Computed values

amorphous InGaZnO4 (a-InGaZnO4), O atom (neighbours Ga at 1.81 Å (which has 4 O), Ga at 1.94 Å (5 O), In at 2.07 Å (5 O)), defect-free, quenched sample 6, 1 eV broadening, energy scale calibrated to ZnO's measured peak by r²SCAN with half a core hole (remark: such values missed their lab check; a learned potential made the glass) → X-ray absorption onset E_onset at the O K edge (0.25 Mb criterion) 532.04 eV, absorption-weighted mean photon energy ⟨E⟩ at the O K edge from 528 to 548 eV 539.38 eV, location of the 1st of 4 maxima in the O K-edge absorption cross-section 534.3 eV, energy of the 2nd of 4 peaks in the O K-edge XANES 536.5 eV, energy of the 3rd of 4 absorption maxima at the oxygen K edge 540.5 eV, energy position of peak 4 of 4 in the O K-edge X-ray absorption near-edge structure 543.3 eV